DD-PBE0 on HSE06 geometries run on monoclinic HfO2 (P2_1/c, monoclinic), Al(Hf)–F(i), charge -1, spin 1/2, about C1 symmetry, nucleus: Hf with 8 O at 2.04 to 2.33 Å, 2.22 Å from the atom with the most spin (remark: this charge is never the stable one; the isotropic part lacks core polarization) finished: isotropic hyperfine coupling constant of ¹⁷⁷Hf = -21.2 MHz, ¹⁷⁷Hf dipolar HFC A_dip (A∥ = A_iso + 2A_dip) = -0.54 MHz